Simulation summary

bare Mo(110) as against amorphous SiO2 with 4.1 × 10¹⁴ OH/cm², initial uptake of tricarbonyl(trimethylenemethane)ruthenium after the inhibitor (dimethylamino)trimethylsilane (100 Pa; a layer with a one-molecule gap in each cell wherever it stays), P_prec = 10 Pa | transition-state theory on rev-vdW-DF2//r²SCAN+rVV10 (no better than guessing on published processes) (remark: this method missed its lab check on sticking probabilities; first steps on ideal surfaces, not a film's selectivity; one patch of a glass that a learned potential made; the reference surface relaxed to a lower form; the slab has a lower form; this approach missed its lab check on selectivity; uptake on Mo(110) may be too high; uptake on SiO2 is rough) | base-10 logarithm of the uptake rate on Mo(110) relative to SiO2 at 150 °C: 20.2